Cd3TeS2 (space group Cmc21, orthorhombic), [100] axis strained uniaxially by +1.2% / DFT-r2SCAN / longest distance from Te to its first shell of neighbours: 2.832 Å / mean transverse strain: -0.434 %
P2Te3 (space group Pnma, orthorhombic), (100) biaxial strain, ε = -3% / PBE+D3(BJ) / longest distance from Te to its first shell of neighbours: 2.996 Å / strain normal to the (100) plane: 2.540 %
FeCoSeTe (space group Pmm2, orthorhombic) / rev-vdW-DF2 / longest distance from Te to its first shell of neighbours: 2.472 Å
Ge2Sb4SeTe7 (space group Cm, monoclinic), [010] axis strained uniaxially by -2.4% / r2SCAN+rVV10 / longest distance from Te to its first shell of neighbours: 3.332 Å / mean transverse strain: 0.827 %
Zn3STe2 (space group Cm), -1.5% biaxial strain in the (010) plane / DFT-PBE / longest distance from Te to its first shell of neighbours: 2.709 Å / strain normal to the (010) plane: 1.091 %
TiMoTe4 (space group P21/m, monoclinic), (001) biaxial strain, ε = -1.5% / PBE+D3(BJ) / longest distance from Te to its first shell of neighbours: 2.798 Å / strain normal to the (001) plane: 1.668 %
Au2PTe3I2 (space group Pm, monoclinic), (001) biaxial strain, ε = -2% / DFT-PBE / longest distance from Te to its first shell of neighbours: 2.846 Å / strain normal to the (001) plane: 2.753 %
Mn2SeTe (space group C222, orthorhombic), [001] axis strained uniaxially by +1% / DFT-PBEsol / longest distance from Te to its first shell of neighbours: 2.649 Å / mean transverse strain: -0.427 %
GeSc2TeS3 (space group Imm2), +3.6% biaxial strain in the (001) plane / DFT (LDA) / longest distance from Te to its first shell of neighbours: 2.860 Å / strain normal to the (001) plane: -1.422 %
Zr2TiSnTe8 (space group P2/m, monoclinic), [100] axis strained uniaxially by +2% / PBE+D3(BJ) / longest distance from Te to its first shell of neighbours: 3.047 Å / mean transverse strain: -0.357 %
W2Mo2S3Te5 (space group Pm), -1.2% biaxial strain in the (001) plane / rev-vdW-DF2 / longest distance from Te to its first shell of neighbours: 2.743 Å / strain normal to the (001) plane: 0.592 %
CuInSTe (space group I212121) / DFT-PBE / longest distance from Te to its first shell of neighbours: 2.803 Å
CdHgZnTe3 (space group Imm2), -3% biaxial strain in the (001) plane / DFT-r2SCAN / longest distance from Te to its first shell of neighbours: 2.818 Å / strain normal to the (001) plane: 3.704 %
Cd2AsPTe6 (space group Cm), +1.5% uniaxial strain along [010] / PBE+D3(BJ) / longest distance from Te to its first shell of neighbours: 2.584 Å
Cd6Hg2MgZnTe10 (space group Pm, monoclinic), (001) biaxial strain, ε = -2% / DFT-PBE / longest distance from Te to its first shell of neighbours: 2.868 Å / strain normal to the (001) plane: 1.541 %
InGaSeTe (space group Ima2, orthorhombic), (001) biaxial strain, ε = -0.75% / DFT-PBE / longest distance from Te to its first shell of neighbours: 2.678 Å / strain normal to the (001) plane: 0.679 %